(10-10)-oriented Mn3Cu4Ge2 surface in P-62m, #189, 17.9 Å film by hybrid DFT (HSE06) => D(E) averaged from about 0.2 eV below to about 0.2 eV above EF 0.271 states/eV per atom, spin polarization near EF -22.99 %, maximum spin magnetic moment on a single atom 4.301 Bohr magnetons
Y3MnAl3Si2 in P-62m by DFT (PBEsol) (remark: not the ground state) => a 6.824 Å, lattice parameter c 4.171 Å, density ρ 4.529 g/cm³, avg. NN distance rNN 2.705 Å, average distance d_avg from Si to the 9 nearest atoms 2.844 Å
(100)-oriented CaGa4 surface in I4/mmm, #139, 6.5 Å film by hybrid DFT (HSE06) => computed band gap 0.0 eV
germanium ditelluride, (001)-oriented film, about 12 Å thick, with S for the outermost Te by DFT (r2SCAN) => computed band gap 0.7 eV
Cu4NiSi2S7 in P1, Ge substituting for Si, 1 in 4 by DFT (PBEsol) => a 5.207 Å, cell length b 6.276 Å, lattice parameter c 8.097 Å, average distance from the dopant site to its 4 nearest neighbors 2.273 Å, relative variation of the volume per atom 0.991 %
PdBiTe in P213 by r2SCAN+SOC => computed band gap 0.0 eV; vs expt.: band gap 0 eV (cobaltite type, a metal, no gap)
TaNbSbO7F in Amm2, #38 by DFT (PBEsol) => mean atomic volume 12 Å³ per atom
Ru2Co2Cu4Al7Cd in I4mm, #107, far pair by DFT (r2SCAN) => a 5.942 Å, lattice parameter c 23.58 Å, minimum Cd–Cd separation 5.224 Å
BaCu3O4 in Cmmm, Co substituting for Cu (site 2 of 2), 1 in 12 by hybrid DFT (HSE06) (remark: doubtful: it includes the strain energy of another functional's geometry) => substitutional energy -1.2 eV
SnGeSSe3 in P3m1, Bi substituting for Ge (next to 6 Se), 1 in 6 by HSE06+D3(BJ) => computed energy gap between occupied and unoccupied states 0.000 eV
PuGa6 in P4/nbm, Hf substituting for Pu, 1 in 4 by DFT (r2SCAN) (remark: not the ground state) => D(E) averaged from about 0.4 eV below to about 0.4 eV above EF 0.489 states/eV per atom, spin polarization near EF 55.22 %, total spin moment per cell 16.43 Bohr magnetons, maximum spin magnetic moment on a single atom 5.109 Bohr magnetons
Tl3In3Ga2C6 in Pm, #6 by hybrid DFT (HSE06) => D(E) averaged from about 0.4 eV below to about 0.4 eV above EF 0.083 states/eV per atom
Ba3NiO4 in R-3c, #167, B substitutional on Ni, 1 in 4 by PBEsol+SOC => total spin moment per cell 4.984 Bohr magnetons, maximum spin magnetic moment on a single atom 1.143 Bohr magnetons, largest magnitude of the atomic orbital moment μL 0.435 Bohr magnetons
ordered Mg0.5Cd0.125Zn0.375O in P1, #1, neutral Mg-site vacancy (site 1 of 4), 32-atom cell, from the pure elements by DFT (PBEsol) => E_form 8.2 eV
SrPtH4 in Immm, (001) surface, 14.0 Å film by vdW-DF3-opt1 => specific surface energy 0.4 J/m2
Ba4BiSe2 in I4_1/amd, #141, neutral Bi interstitial, 28-atom cell by DFT (PBEsol) => D(E) averaged from about 0.4 eV below to about 0.4 eV above EF 0.436 states/eV per atom